DFT results

We ran DFT-PBE on an orthorhombic zirconium digermanide(010) slab (Cmcm) (22.3 Å film) and found that its DOS within ~0.2 eV of EF is 0.298 states/eV per atom.
When a D022 Pd3Ta(100) slab (5.9 Å film) is calculated with r2SCAN+rVV10 (remark: doubtful: it includes the strain energy of another functional's geometry), the surface energy per unit area is 2.66 J/m2.
When Ti3VO8 (Cm) is calculated with DFT-PBE, the E_form is -2.89 eV/atom.
We ran DFT-r2SCAN on a rhombohedral HgK4P2(11-20) slab (R-3m) (11.2 Å film) (remark: doubtful: it includes the strain energy of another functional's geometry) and found that its surface energy per unit area is 0.33 J/m2.